First-principles data

Within ωB97M-V/C-PCM//B3LYP-D4, the aqueous-phase reaction of H$_2$O$_2$ with the zirconium silicate model cluster Zr(OH)$_3$–OSi(OH)$_3$ that breaks the Zr–O bond but preserves the O–O bond (3 further explicit waters, etchant at 1 mol/L, a path on which the metal first binds the new group) (remark: this method missed its lab check; includes the metal's uptake of water; the metal may hold too few waters; forms with a further bridge, which can be much lower, were left out) is found to have a Gibbs energy of the third intermediate relative to the separated reactants (with the bond whole and a new group other than water on the metal, 25 °C) of -77.6 kJ/mol, a Gibbs energy of the fourth transition state relative to the separated reactants (2 H transfers, 25 °C) of -29.1 kJ/mol, a Gibbs energy of the fourth intermediate relative to the separated reactants (with the bond whole and a new group other than water on the metal, 25 °C) of -34.8 kJ/mol, a Gibbs energy of the fifth transition state relative to the separated reactants (Zr-O breaks, 25 °C) of -12.2 kJ/mol and a Gibbs energy of the product complex relative to the separated reactants (25 °C) of -35.2 kJ/mol.
Within PBE0-D3(BJ)/SMD//B3LYP-D4, the aqueous cleavage of the Si-O bond of Si(OH)F2-OSi(OH)3 (a cluster model of SiO2) by H2F3⁻ (3 further explicit waters, etchant at 1 mol/L, associative path) (remark: this method missed its lab check) is found to have a Gibbs energy of the third intermediate relative to the separated reactants (adduct, 25 °C) of -19.6 kJ/mol, a Gibbs energy of the fourth transition state relative to the separated reactants (H transfer, 25 °C) of -11.2 kJ/mol, a Gibbs energy of the fourth intermediate relative to the separated reactants (adduct, 25 °C) of -11.2 kJ/mol, a Gibbs energy of the fifth transition state relative to the separated reactants (Si-O breaks and H transfer, 25 °C) of -4.6 kJ/mol and a Gibbs energy of the product complex relative to the separated reactants (25 °C) of -16.4 kJ/mol.
Within r²SCAN-D4/SMD//B3LYP-D4, aqueous-phase rupture of the Si–O linkage by H2O in zirconium silicate modeled as the cluster SiF$_3$-OZr(OH)$_3$ (3 further explicit waters, in pure water, associative path) (remark: this method missed its lab check; includes the metal's uptake of water; the metal may hold too few waters; forms with a further bridge, which can be much lower, were left out) is found to have a Gibbs energy of the third intermediate relative to the separated reactants (adduct, 25 °C) of -29.6 kJ/mol, a Gibbs energy of the fourth intermediate relative to the separated reactants (adduct, 25 °C) of -24.0 kJ/mol, a Gibbs energy of the fifth transition state relative to the separated reactants (Si-O breaks, 25 °C) of -5.0 kJ/mol and a Gibbs energy of the product complex relative to the separated reactants (25 °C) of -45.4 kJ/mol.